(O2)_S defect in isolated 1L 1T-HfS2
functional: HSE06
remark: a shallow level, mostly set by the cell's size; depends on the cell's size; one charge is never the lowest in HSE06 (negative U); such values missed their lab check
(2-/1-) double acceptor level above the valence band: 0.66 eV
(2-/1-) double acceptor level below the conduction band: 1.53 eV
ε(-1/-2) vs. vacuum: -6.40 eV

α-aluminum(III) oxide (space group R-3c, no. 167), Ru substitutional on Al (Ru_Al)
functional: r2SCAN with HSE06 band edges
remark: less sure for a partly filled d or f shell; a charge may not be stable; an unsure finite-size correction; the host's gap may be too narrow
(5-/1-) transition level above the valence band: 7.84 eV
(5-/1-) transition level below the conduction band: 0.27 eV

BN (space group F-43m, cubic), zinc atom occupying a boron lattice site, in its lowest form at each charge
functional: DD-r2SCAN
remark: not checked against measurements
(0/1+) donor level above the valence band: 0.38 eV
pressure coefficient of ε(+1/0) − EV: 0 meV/GPa
pressure coefficient of the depth of the (+1/0) charge transition level below the conduction band edge: 3 meV/GPa

Cu_i in amorphous HfSiO4, averaged over cells with only the lowest-energy site of each counted
functional: PBEsol on r2SCAN geometries
remark: not checked against measurements; a learned potential made the glass
(1+/2+) double donor level above the valence band: 0.74 eV

rutile MgF2 (space group P42/mnm), Zn on Mg's site
functional: r2SCAN with HSE06 band edges
remark: a charge may not be stable; the host's gap may be too narrow
(2-/0) transition level above the valence band: 9.23 eV
(2-/0) transition level below the conduction band: 0.24 eV

3C-carborundum (space group F-43m, no. 216), Br substitutional on C (Br_C)
functional: HSE06 + a hydrogenic model with r2SCAN's band mass
(0/1+) donor level above the valence band: 2.19 eV
(0/1+) donor level below the conduction band: 0.04 eV

Si (elemental silicon), Ag substitutional (Ag_Si), μ_tot(q = 0) = 1 μB, μ_tot(q = -1) = 2 μB
functional: r2SCAN
remark: the spin is unsure; this method missed its lab check
(1-/0) acceptor level above the valence band: 0.48 eV
(1-/0) acceptor level below the conduction band: 0.30 eV
expt.: Si (Fd-3m): defect level above the valence band = 0.34 eV (for Ag, 300 K, acceptor), defect level below the conduction band = 0.54 eV (single crystal, for Ag, acceptor)

Ge (germanium), Y substitutional (Y_Ge), μ_tot(q = +1) = 0 μB, μ_tot(q = 0) = 1 μB
functional: HISS
remark: it has rearranged away from the named sites; one charge is never the lowest (negative U); this method missed its lab check
(0/1+) donor level above the valence band: 0.13 eV
(0/1+) donor level below the conduction band: 0.93 eV

vacancy on an outer site of N in free-standing monolayer WSi2N4
functional: r2SCAN+rVV10
remark: such values missed their lab check
(0/1+) donor level above the valence band: 0.02 eV
(0/1+) donor level below the conduction band: 2.22 eV
ε(+1/0) vs. vacuum: -5.19 eV
(1-/0) acceptor level above the valence band: 1.11 eV
(1-/0) acceptor level below the conduction band: 1.13 eV
ε(0/-1) vs. vacuum: -4.11 eV

tetragonal zirconium(IV) oxide, Al interstitial (Al_i)
functional: HSE06
remark: a lower state may be missing; the host's gap may be too narrow; this method missed its lab check
(1+/3+) transition level above the valence band: 5.04 eV
(1+/3+) transition level below the conduction band: 0.69 eV

m-hafnium(IV) oxide, Ir substitutional on Hf (Ir_Hf), μ_tot(q = 0) = 1 μB, μ_tot(q = -1) = 0 μB
functional: HSE06
(1-/0) acceptor level above the valence band: 2.61 eV
(1-/0) acceptor level below the conduction band: 3.11 eV

HfZrO4 (hafnium zirconate) (space group P-1, no. 2), Ga substitutional on Zr (Ga_Zr), ordered phase of the alloy
functional: r2SCAN with HSE06 band edges
remark: a charge may not be stable; the carriers may be the host's own; the host's gap may be too narrow; the carriers probably lie mostly on the host's atoms; this method missed its lab check
(2-/1-) double acceptor level above the valence band: 5.25 eV
(2-/1-) double acceptor level below the conduction band: 0.12 eV